Simulation summary

Compound & Space group & Theory & Remark & CBM effective mass [m_e] \\
\hline
SnC2N2O2 & P-1 & MGGAC & doubtful & 1.00 \\
ordered Hg0.2Zn0.8S & I-4m2, #119 & rev-vdW-DF2 & - & 0.13 \\
Ba2MgS3 & Immm & DFT (r2SCAN) & - & 0.45 \\
SrSc2O4 & P21/m, #11 & DFT (r2SCAN) & - & 1.41 \\
FrCsAgInCl6 & F-43m, #216 & DFT (r2SCAN) & - & 0.30 \\
YScV2O8 & I-4m2, #119 & DFT (PBEsol) & - & 1.08 \\
Na5H4Cl & Immm & SOGGA & doubtful & 0.53 \\
RbNa2P & Fm-3m, #225 & DFT (PBEsol) & - & 0.11 \\
ordered Cs0.5Rb0.5Na2CuS2 & Cmmm, #65 & DFT-LDA & - & 0.33 \\
Li2TlGaSe4 & I-4, #82 & SOGGA & - & 0.21 \\
Tl2SnCd2Te4 & C2/m, #12 & DFT (r2SCAN) & doubtful & 0.18 \\
CaSn2S3 & I4/mmm, #139 & LDA (VWN) & doubtful: the gap is so narrow that the bands may be inverted & 0.09 \\
MgHg3S3Te & Pmn21 & DFT (r2SCAN) & - & 0.09 \\
ordered Sc0.5In0.25Al0.25N & Cmmm, #65 & DFT (PBEsol) & doubtful & 0.28 \\
Ca2AuO2Cl & R-3m & v2-sregTM & - & 0.58 \\
BaSrNBr & R3m & hybrid DFT (HSE06) & - & 0.64 \\
Na3YO3 & Pm-3m, #221 & OFR2 & - & 0.37 \\
Sr2HfS4 & I4/mmm, #139 & PBEsol+SOC & doubtful & 0.23 \\
KRbCdZn2Se4 & Cm, #8 & AM05 & - & 0.19 \\
Ag2HgGeSe2Te2 & Fmm2, #42 & hybrid DFT (HSE06) & - & 0.06 \\
LiScSe2 & R-3m, #166 & AM05 & - & 0.54 \\
LaInSe2 & R-3m, #166 & DFT (PBEsol) & doubtful & 0.81 \\
CsLiSnCl6 & P312, #149 & OFR2 & - & 1.13 \\
Ba3Lu2O6 & I4/mmm & DFT (r2SCAN) & - & 1.13 \\